r2SCAN+rVV10 predicts that CsK3Br4 (Cmmm) has an effective hole mass parallel to a of 2.1 m_0, a hole effective mass along the c axis of 2.9 m_0 and a b-axis hole effective mass of 7.5 m_0.
r2SCAN + spin-orbit coupling predicts that AlCo₃Fe₅Zr₃ (R3m, no. 160) has a μ_orb of Co (spins ∥ c) of 0.067 μ_B and an orbital moment of Co for a-axis magnetisation of 0.075 μ_B.
r2SCAN gives Ga₃Hf₅ (P6₃/mcm, no. 193) a magnetic moment per atom of 0.10 μB per atom.
r2SCAN gives Al₅RhSc (P4/mmm, no. 123) (remark: metallic, and in good metals electrons carry most of the heat) a Pugh's ductility index (B/G) of 1.51, a longitudinal sound velocity of 7.21 km s⁻¹, a shear wave velocity of 4.28 km s⁻¹, a Debye velocity of 4.74 km s⁻¹, a characteristic Debye temperature Θ of 550 K and a κ_L,min of 1.3 W m⁻¹ K⁻¹.